DFT results

Formula, Symmetry, Method, Result
YAgOTe, "P4/nmm, No. 129", r²SCAN+SOC, undoped Seebeck coefficient (900 K) 219 μV/K
As2Se2S, "C2/m, No. 12", HSE06+SOC, undoped Seebeck coefficient (600 K) -569 μV/K; undoped Seebeck coefficient (900 K) -398 μV/K
Y3In3HfSe8, R-3m, HSE06+SOC, "undoped Seebeck coefficient (a, 300 K) -126 μV/K; undoped Seebeck coefficient (a, 600 K) -80 μV/K; undoped Seebeck coefficient (a, 900 K) -56 μV/K; undoped Seebeck coefficient (c, 300 K) 1086 μV/K; undoped Seebeck coefficient (c, 600 K) 613 μV/K; undoped Seebeck coefficient (c, 900 K) 454 μV/K"
BaPdS2, "Cmcm, No. 63", HSE06+SOC, "undoped Seebeck coefficient (a, 600 K) -797 μV/K; undoped Seebeck coefficient (a, 900 K) -659 μV/K; undoped Seebeck coefficient (b, 600 K) -1081 μV/K; undoped Seebeck coefficient (b, 900 K) -734 μV/K; undoped Seebeck coefficient (c, 600 K) -246 μV/K; undoped Seebeck coefficient (c, 900 K) -174 μV/K"